Computed values

* ScIn3GaN5 in R3m, -2.25% biaxial strain in the (0001) plane: DFT-PBEsol energy relative to the unstrained cell 13.33 meV/atom, mean in-plane stress, positive in tension -6.768 GPa